Calculated properties

r2SCAN meta-GGA gives InAgZr (P-62m) a ρ_calc of 8.518 g cm⁻³, a mean distance to the closest neighbouring atom of 2.887 angstrom, a length of lattice vector a of 7.973 angstrom, a c of 3.334 angstrom and a mean distance between the indium site and the 12 closest atoms of 3.096 angstrom.
GFN1-xTB (tight binding) predicts that Nb3ZrSe8 (R-3m) ((0001) in-plane biaxial strain of +1.2%) (remark: doubtful: it relaxed to a cell whose proportions differ from the given one's by over 8%) has a cell volume per atom of 20 Å³/atom.
HSE06 hybrid DFT predicts that HfTiNbSn (P4mm) (+1.6% biaxial strain in the (001) plane) has a density of states within about 0.2 eV of the Fermi energy of 0.466 states/eV per atom, a mean carrier speed at the Fermi energy of 4.928 10⁵ m/s, an E(ε) − E(0) of 6.926 meV atom⁻¹ and a ⟨σ∥⟩ (tension positive) of 3.320 GPa.
MACE-MPA-0 (machine-learned potential) gives Sn5AuNi4 (P4/mmm) (remark: without LO-TO splitting) a highest optical phonon frequency at Γ of 165 cm^-1.